Computed values

Compound & Symmetry & System & Functional & Remark & Lowest q = 0 optical phonon frequency ν$_{opt}$ (minus sign if imaginary) [1/cm] \\
\hline
NbRe2 & P-3m1 & - & PBEsol & - & 29.36 \\
hexagonal CdSe & - & +1% uniaxial strain along [0001] & Stillinger-Weber (force field) & - & 73.50 \\
rock-salt SbSn & Fm$\bar{3}$m & +1% uniaxial strain along [001], other dimensions held & r2SCAN & - & 45.31 \\
HfN$_{3}$Ti$_{2}$ & P$\bar{3}$m1 & - & PET-OMat-S (machine-learned potential) & - & 127.7 \\
NbNiSi & F-43m & - & PBE & - & 253.0 \\
Al$_{6}$As$_{3}$P$_{2}$Sb & Cm & +1.6% uniaxial strain along [001] & PBE & - & 75.93 \\
AlMgNaSe$_{3}$ & C2/c & - & MACE-MPA-0 (machine-learned potential) & - & -109.7 \\
ordered PbZr$_{0.5}$Ti$_{0.5}$O$_{3}$ & Pmm2 & - & LDA+U & - & 20.72 \\
ordered Mg$_{0.75}$Zn$_{0.25}$O & C2/m & +0.5% biaxial strain in the (001) plane & PBE & - & 138.9 \\
LaAl4 & I4/mmm & on the lattice of SrAl4 & PBEsol & - & 96.08 \\
LaB6 & Pm-3m & on the lattice of SrB6 & PBEsol & - & 172.3 \\
Cs2ThF6 & P-62m & - & SevenNet-0 (machine-learned potential) & - & 29.48 \\
AgCuLiSe$_{2}$ & C2/m & - & SevenNet-0 (machine-learned potential) & - & -36.47 \\
CdI2-type GeSe$_{2}$ & - & on the lattice of SnSe2 & rev-vdW-DF2 & - & 101.3 \\
F$_{2}$NbTe & P4/mmm & - & PBE & doubtful & 77.23 \\
CrEuHfKO$_{6}$ & F$\bar{4}$3m & - & PET-OMat-S (machine-learned potential) & - & -146.2 \\